Within HSE06, Pd substituting for Si in fluorite-type CoSi2 [Fm-3m] (1 in 32) is found to have an electronic density of states near the Fermi level (within about 0.4 eV) of 0.290 states/eV per atom.

The neutral Hg self-interstitial in Fr₂HgF₆ [Fm-3m] (36-site supercell, all Δμ = 0 relative to the elemental phases) was studied in PET-MAD-S 1.6 (machine-learned potential), where its defect formation enthalpy ΔHf equals -4.94 eV.